Calculated properties

Task: estimate the HSE06 on r2SCAN+rVV10 geometries result for the (11-20)-oriented 180° domain wall in ZnO with the wurtzite structure (the armchair inversion boundary, at +1% biaxial strain across the polar axis) (remark: not checked against measurements).
Answer: domain-wall energy 157 mJ/m² and domain-wall motion barrier per unit wall area 115.8 mJ/m²